Simulation summary

r2SCAN+SOC run on PtAu₈Ag₆(101̄1) slab (R3̄), thickness t = 11.7 Å finished: workfunction = 4.55 eV